Computed values

Calculations on Li₃SmBi₂S₆ in C2/m with r2SCAN yield a shortest Li–S distance of 2.66 Å, a shortest Bi–S distance of 2.80 Å and a shortest Sm–S distance of 2.81 Å.
With r2SCAN, we obtain for Co3Pt13 in Amm2 an average Bader volume of Co of 10.2 Å^3 and an average Bader volume of Pt of 15.9 Å^3.
With r2SCAN+SOC, we obtain for Cs2Sn(NH2)6 in P-3 a r2SCAN+SOC band gap of 3.41 eV.
Calculations on FeRuSb4 in P2/m with r2SCAN yield a C44 of 48.4 GPa, a C55 of 110 GPa, a C66 of 87.3 GPa, a C15 of -4.6 GPa, a C25 of -1.5 GPa and a C35 of 3.1 GPa.